DFT results

Calculations on RhSi(111) (P2_13)/Co2MnSi(111) (Fm-3m) with r²SCAN+rVV10 yield a work of separation of 5.23 J/m², a shortest distance across of 2.36 Å and a contact potential of 0.683 eV.

With r²SCAN+rVV10, we obtain for Im-3m Li(100) on P6/mmm ZrB2(10-11), fit 3 a work of separation of 2.14 J/m², a shortest distance across of 2.15 Å and a contact potential of -1.10 eV.

Calculations on Au(111) (Fm-3m)/TlAlF4(001) (P4/mmm) with r²SCAN+rVV10 (remark: this method failed a lab check: work of separation) yield a work of separation of 0.443 J/m².

With r²SCAN+rVV10, we obtain for Pm-3m NbIr3(100) on R-3m RbLaS2(10-14) (remark: this method failed a lab check: work of separation) a work of separation of 1.59 J/m².